{"compound": "MnAs2O6", "space_group": "P-31m, #162", "method": "HSE06 hybrid DFT", "electronic contribution to the dielectric constant": 3.63, "index of refraction": 1.90, "refractive index anisotropy (Δn)": 0.150, "below-bandgap Fresnel reflectance": 0.097, "electronic polarizability [Å³ per formula unit]": 10.5}
{"compound": "Ga2MgTe2Se2", "space_group": "P1, #1", "system": "at 300 kelvin", "method": "r²SCAN+rVV10", "lattice thermal conductivity along the a axis within a single 100 nm grain [W/m-K]": 2.3, "lattice contribution to the thermal conductivity along b within one grain of size 100 nm [W/m-K]": 2.5, "lattice thermal conductivity along the c axis within a single 100 nm grain [W/m-K]": 3.4}